Calculated properties

Q: What does r²SCAN give for BaMgIn$_3$Ga (space group P3m1)?
A: The volume is 27.8 Å³/atom.

Experiment gives bulk GeS2 (phase not stated) a band gap of 3.4 eV.
Q: What does vdW-DF3-opt2 give for the (010) surface plane of germanium disulfide (GeS$_2$) (space group Fdd2) (20.7 Å thick film)?
A: The calculated band gap is 1.54 eV.

Task: estimate the r²SCAN result for $\mathrm{Ag_{Mg}}$ in SrCa$_2$MgAu$_4$ (space group R$\bar{3}$m) (sublattice concentration 1/4).
Answer: density of states within about 0.4 eV of the Fermi level 0.482 states/eV per atom

Q: What does GGA-PBEsol give for Nb substituting for Ta (4-fold site) in Ta3Si (space group P1) (1 in 24) (remark: doubtful: it relaxed to a cell whose proportions differ from the given one's by over 8%)?
A: The density of states within about 0.4 eV of the Fermi level is 0.674 states/eV per atom.